Simulation summary

compound; symmetry; case; theory; remark; result
AsH₃ adsorbate on a clean AlN(101̄0) substrate; -; non-dissociative adsorption, θ = 1.08 nm⁻²; HSE06-D3//r2SCAN+rVV10; "not checked against measurements; at best metastable, as a reacted form is lower in r2SCAN+rVV10"; adsorption energy (negative if bound) -1.14 eV
free-standing α-PbO₂-type (Pbcn) SnO₂(001) slab with 6 cation layers; -; indexed with a = 4.7 Å, b = 5.7 Å, c = 5.2 Å, (2×1) slab, each surface with 3 adsorbed HF per 54 Å²; r2SCAN+rVV10; not checked against measurements; "interlayer relaxation between cation layers 1 and 2 relative to the bulk (numbered from the surface, averaged over both faces) 1.0 %; interlayer relaxation between cation layers 2 and 3 relative to the bulk (numbered from the surface, averaged over both faces) -0.1 %; interlayer relaxation between cation layers 3 and 4 relative to the bulk (numbered from the surface, averaged over both faces) 0.1 %"
V₂AlC; #194; MAX phase, shear system (0001)[11̄00], all other stress components held at zero; r2SCAN meta-GGA; -; "minimum V–Al distance at maximum stress among atoms that are neighbors in the unstrained crystal 2.63 Å; longest V-Al distance at maximum stress among pairs that are neighbours in the undeformed lattice 3.09 Å; minimum V–C distance at maximum stress among atoms that are neighbors in the unstrained crystal 1.96 Å; longest V-C distance at maximum stress among pairs that are neighbours in the undeformed lattice 2.05 Å; smallest aluminum–aluminum separation at maximum stress between atoms that were neighbours at zero strain 2.87 Å; maximum Al-Al distance at maximum stress among pairs that are neighbors at zero strain 2.89 Å"
O_i point defect near the interface of a-HfO₂ on a-Al₂O₃; -; located 3.1 Å from interface 1 within a-HfO₂, at q = +2 bonded to 2 Hf + 1 O, at q = -2 bonded to 3 Hf, EF at the amorphous HfO₂ VBM, vs molecular O₂; HSE06 hybrid DFT; "one site in one model; not converged with the cell's size; not checked against measurements"; formation energy of the defect with charge q = +2 -0.79 eV
amorphous GaZnO_x (Ga/Zn = 1/5); -; "O atom (bonded to 4 Zn; 3.19 Å from the defect) at interstitial H (charge -1; as a hydroxyl; nearest metals Zn at 2.5 Å, Zn at 2.5 Å, Zn at 2.6 Å, Zn at 2.6 Å and Zn at 2.9 Å)"; r2SCAN meta-GGA; "such values missed their lab check; a learned potential made the glass; it may ionize in a larger cell; metals trap two of the electrons, and in HSE06 such forms are almost never as stable as charge +1; includes a lasting rearrangement of the glass"; "electric quadrupole coupling constant C_Q of the O-17 nucleus -1.58 MHz; EFG tensor asymmetry 0.54"
RhAl; #221; Ta_Rh center; r2SCAN meta-GGA; not checked against measurements; solution energy of Ta relative to bulk Ta and bulk Rh 3.54 eV
borophosphosilicate glass with three B and two P to 14 Si (modelled as Si28B6P4O75); -; reaction Si-O + HBr → Si-Br + H-O of one molecule with one Si-O bond, at one 1.62 Å bond picked as typical, with the attacked Si bonded to 4 O, and the leaving O to 2 Si at an angle of 142° to the bond, before the molecule comes; r2SCAN+rVV10; the glass is a bond-switching model; "net charge on the attacked Si by Bader partitioning 3.28 e; net atomic charge of the leaving O from Bader analysis -1.63 e"
(0001) surface of fluorinated α-Al₂O₃, 15.3 F atoms/nm²; -; ligand transfer F* + SiBr4 → Br* + SiFBr3, which hands Br to a top Al atom (originally bonded to 3 O and 3 F), in-plane supercell area: 1.37 nm2; r2SCAN+rVV10; "a surface atom is also pulled from its site; the product has a lower form"; r(Br–Al) for the newly formed bond, product 2.20 Å